At the r2SCAN meta-GGA level, a neutral O vacancy (site 1 of 2) in monoclinic Ni2CoNaO6 (space group C2/m) (30-atom supercell, referenced to the pure elements) shows a defect formation energy of 2.5 eV. At the r2SCAN meta-GGA level, a neutral Cu interstitial in Ca6Au5Cu (space group Cmmm) (36-atom cell) shows a largest shift of a host atom of 1.089 Å. According to DFT (PBEsol), a (100) slab of monoclinic Zn9CaSr2 (space group C2/m) (film thickness 4.5 Å) has a theoretical band gap of 0.0 eV. According to DFT (PBEsol), a neutral Cu vacancy (next to 4 Ag, 6 Cu and 2 Ni) in monoclinic Cu6AgNi (space group Pm) (32-atom supercell, referenced to the pure elements) has a defect formation energy of 0.9 eV. According to DFT (PBEsol), a neutral Al vacancy (next to 2 As and 2 Sb) in orthorhombic Al4As3Sb (space group I2_12_12_1) (32-atom supercell, referenced to the pure elements) has a defect formation energy of 2.8 eV. At the BEEF-vdW level, Ta substituting for V (next to 4 Co, 6 Ga and 4 V) in V3Co2Ga2 (space group R-3m) (1 in 12) shows a density of states within about 0.4 eV of the Fermi level of 0.944 states/eV per atom, a spin polarisation near the Fermi level of 18.11 %, a net spin moment of the cell of 8.859 μB and a largest spin moment on one atom of 0.783 μB. According to MACE-MPA-0 (machine-learned potential), Mg4La4N4S3O (space group Cm) has a shear modulus (Hill average) of 16.96 GPa, a Young's modulus (Hill average) of 45.20 GPa, a highest zone-centre vibration of the computed cell of 499.8 cm⁻¹, a Poisson's ratio (Hill average) of 0.333, a longitudinal speed of sound in a polycrystal of 3.933 km/s and a transverse speed of sound in a polycrystal of 1.970 km/s. According to HSE06 hybrid DFT, a (010) slab of monoclinic YHOS (space group P2_1/m) (film thickness 9.7 Å) has a theoretical band gap of 3.9 eV.